Simulation summary

r2SCAN+rVV10 gives Bi7VSb24Se48 (space group Cm) (remark: the magnetic order is undecided) a magnetic moment of 0.0 μB/atom.
r2SCAN meta-GGA gives the (30-2) face of ScTi7Ta8C16 (space group P-1) a work function of 3.7 eV.
r2SCAN+rVV10 gives IrP2 (space group P2_1/c) a magnetic moment of 0.0 μB/atom.
HSE06+D3 gives Ga(NO2)(NO3)4 (space group I-4) (remark: relaxed again to a volume 9% larger than its try's) a strongest infrared line in HSE06 of 1664 cm⁻¹, a strength of the strongest infrared line in HSE06 of 2847 km/mol per formula unit, a strength per volume of all the infrared lines in HSE06 of 31.74 km/mol per Å³, a share of the strongest infrared line in the strength of all, in HSE06 of 34 % and a highest vibration at Γ, without the longitudinal shift, in HSE06 of 2520 cm⁻¹.
r2SCAN+rVV10 gives LiCdAsO4 (space group Pnma) a magnetic moment of 0.0 μB/atom.
r2SCAN+rVV10 gives Th4OsSe3 (space group P2/c) (remark: another defect is cheaper) an energy of the cheapest swap of two unlike atoms of 8.24 eV.
r2SCAN+rVV10, against HSE06's band edges predicts that interstitial H in B2CS (space group R3m) has a defect's donor level, below the conduction-band bottom of 1.32 eV, a defect's acceptor level, above the valence-band top of 1.05 eV, a defect's deepest level, from the nearer band edge of 1.05 eV and a formation energy of interstitial H⁺ at the valence-band top of 0.56 eV.
r2SCAN meta-GGA gives YPdAg2 (space group Pmmn) a mean energy of a set of vacancies of 1.21 eV.
r2SCAN+rVV10 predicts that Cs3OCl (space group Pnma) has a formation energy of -1.7 eV/atom.
r2SCAN meta-GGA predicts that the (041) surface of ZrNi2Rh (space group Cmcm) has a work function of 4.4 eV.
the study of a magnetic slab (r2SCAN) predicts that Mn3Co4Ge (space group I4/mmm) has a rise of the most magnetic element's moment at the face of 0.47 μB.
a hydrogen-like model (on r2SCAN's band mass) gives a H_i center in ordered Mg0.25Cd0.75O (space group P-43m) (remark: a hydrogen-like estimate) a defect's donor level by HSE06, below the conduction-band bottom of 0.03 eV and a defect's deepest level by HSE06, from the nearer band edge of 0.03 eV.